DFT results

Mg2ThS4 in Pnma / r2SCAN / bulk modulus: 74 GPa
CdZnIn4Se4S4 in F-43m / DD-r²SCANH with spin-orbit coupling / calculated band gap: 1.9 eV
GdCu11(BO4)(PO4)3 in Cm / r2SCAN / volume: 12 Å³/atom
(111)-oriented Zr3As surface in P42/n / r2SCAN / surface energy: 1.8 J/m2
GdAlO3 in Pnma / HSE06 / calculated band gap: 5.2 eV; vs measured: GdAlO3 (hexagonal): band gap 5.7 eV (film, internal photoemission)
palmierite-type barium orthovanadate / HSE06 (on a learned potential's structures, which DFT didn't relax again where its forces were small, with any size correction from that potential's own relaxations, and in HSE06's lattice) / migration barrier for interstitial Cu along the easiest path, by HSE06: 0.34 eV
Th7UCo4Si10 in Amm2 / r2SCAN / density: 8.58 g/cm³ / energy above competing phases: 83 meV/atom / cohesive energy: 5.78 eV/atom / states at Fermi level: 0.53 per eV per atom
TiAl2 in Immm, (110) surface / r2SCAN / surface energy: 1.1 J/m2
BeSi4O9 in C2 / HSE06 / formation energy: -2.9 eV/atom
GaTi3N3 in P4/nmm / r2SCAN / net magnetic moment: 0.0 μB/atom
Ta6Au5C4 in R-3m / r2SCAN / density: 16.31 g/cm³ / energy above competing phases: 21 meV/atom / cohesive energy: 6.81 eV/atom / states at Fermi level: 0.43 per eV per atom
KY4Ge5 in Cmcm / r2SCAN / shear modulus: 37 GPa / Young's modulus: 90 GPa